Within rev-vdW-DF2//r2SCAN+rVV10, GaMe3 adsorbed on GaN(0001), with NH2 on three in four of the top Ga atoms and NH3 on the rest (coverage 0.95 × 10¹⁴ cm⁻², molecular state) (remark: not checked against measurements; the slab has an unscreened polarization field) is found to have an adsorption energy, negative when adsorption is favourable of -0.60 eV. Within rev-vdW-DF2//r2SCAN+rVV10, RuCp2 adsorbed on 4H-SiC(0001), with one H on each top Si atom (coverage 1.02 × 10¹⁴ cm⁻², molecular state) (remark: not checked against measurements) is found to have an adsorption energy, negative when adsorption is favourable of -0.35 eV. imidazole adsorbed on amorphous HfO2 with 6.7 OH per nm² (coverage 0.84 per nm², intact) was studied in rev-vdW-DF2//r2SCAN+rVV10 (remark: not checked against measurements; one small patch, and a learned potential made the glass), where its adsorption energy, negative when adsorption is favourable equals -1.34 eV. Within HSE06-D3//r2SCAN+rVV10, SiHMe3 adsorbed on hydroxylated monoclinic ZrO2(-111), with 4.5 bridging OH per nm² (coverage 0.75 × 10¹⁴ cm⁻², molecular state) (remark: not checked against measurements) is found to have an adsorption energy, negative when adsorption is favourable of -0.87 eV. AlMe3 adsorbed on β-Si3N4(0001) with 6.0 Cl and 6.0 NH per nm² (coverage 0.67 × 10¹⁴ cm⁻², molecular state) was studied in RPA@PBEsol//r2SCAN+rVV10 (remark: not checked against measurements; counts from the monomer, though the vapour can be largely dimers; at best metastable, as a reacted form is lower in r2SCAN+rVV10), where its adsorption energy, negative when adsorption is favourable equals -0.28 eV. H2S on unpassivated TiC(100) (coverage 0.82 × 10¹⁴ cm⁻², molecular state) was studied in RPBE (remark: the same calculation in r2SCAN+rVV10 missed its lab check; at best metastable, as a reacted form is lower in r2SCAN+rVV10), where its adsorption energy, negative when adsorption is favourable equals -0.09 eV. Within RPBE, NH2 on clean Al(111) (coverage 0.91 × 10¹⁴ cm⁻², molecular state) (remark: the same calculation in r2SCAN+rVV10 missed its lab check) is found to have an adsorption energy, negative when adsorption is favourable of -2.72 eV. Within r2SCAN+rVV10, ClF3 on a (2×2)-O overlayer at hcp hollows on Ru(0001), θ_O = 1/4 ML (coverage 0.99 × 10¹⁴ cm⁻², molecular state) (remark: not checked against measurements; partly dissociated, with a bond stretched by over 18%; at best metastable, as a reacted form is lower in r2SCAN+rVV10) is found to have an adsorption energy, negative when adsorption is favourable of -1.16 eV. acetic acid adsorbed on W(110), with half a layer of O in threefold hollows (2×1) (coverage 0.88 per nm², intact) was studied in rev-vdW-DF2 (remark: not checked against measurements), where its adsorption energy, negative when adsorption is favourable equals -1.15 eV. AlMe3 adsorbed on hydroxylated α-Al2O3(0001), with 15.3 bridging OH per nm² (coverage 0.73 per nm², intact) was studied in RPA+rSE@PBEsol//r2SCAN+rVV10 (remark: not checked against measurements; counts from the monomer, though the vapour can be largely dimers), where its adsorption energy, negative when adsorption is favourable equals -1.57 eV. Within RPA@PBEsol//r2SCAN+rVV10, AlCl3 adsorbed on silicon (100)-(2×1) with one NH2 and one H on every dimer, the NH2 groups lined up on the same side of the row (coverage 0.85 × 10¹⁴ cm⁻², molecular state) (remark: not checked against measurements; counts from the monomer, though the vapour can be largely dimers) is found to have an adsorption energy, negative when adsorption is favourable of -1.96 eV. adsorbed TiCl4 on an unsupported WSe2 monolayer (coverage 0.66 × 10¹⁴ cm⁻², molecular state) was studied in r2SCAN+rVV10 (remark: not checked against measurements), where its adsorption energy, negative when adsorption is favourable equals -0.42 eV.